crystal; symmetry; case; method; result
La2 O6 W1; #19; ε_[010] = +2%, uniaxial; SevenNet-0 (machine-learned potential); "energy relative to the unstrained cell 2.029 meV/atom; uniaxial stress, positive in tension 2.147 GPa"
Hf1 O8 Ti3; #21; ε_biax = -2% in the (001) plane; DFT (PBEsol); "energy relative to the unstrained cell 6.599 meV/atom; mean in-plane stress, positive in tension -4.211 GPa"
wurtzite SiGe; #186; ε_biax = +2.4% in the (11-20) plane; Tersoff (force field); "energy relative to the unstrained cell 13.60 meV/atom; mean in-plane stress, positive in tension 4.109 GPa"
Pt1 Rh2 Ru3; #156; ε_biax = -3% in the (0001) plane; PET-OMat-S (machine-learned potential); "energy relative to the unstrained cell 44.65 meV/atom; mean in-plane stress, positive in tension -18.20 GPa"
vacancy-ordered double perovskite Cs2SnCl6; Fm-3m; -0.75% biaxial strain in the (001) plane; DFT (r2SCAN); "energy relative to the unstrained cell 0.381 meV/atom; mean in-plane stress, positive in tension -0.155 GPa"
Al1 Cu2 In1 O4; #164; +1.6% biaxial strain in (0001), no Poisson relaxation; DFT (PBEsol); "energy relative to the unstrained cell 4.542 meV/atom; mean in-plane stress, positive in tension 4.199 GPa"
Mg1 O6 Pb2 Te1; #225; ε_biax = +0.75% in the (001) plane; DFT (r2SCAN); "energy relative to the unstrained cell 1.038 meV/atom; mean in-plane stress, positive in tension 1.720 GPa"
Al1 Ga1 O6 W1; #113; ε_biax = +0.5% in the (001) plane; DFT (PBE); "energy relative to the unstrained cell 0.383 meV/atom; mean in-plane stress, positive in tension 1.768 GPa"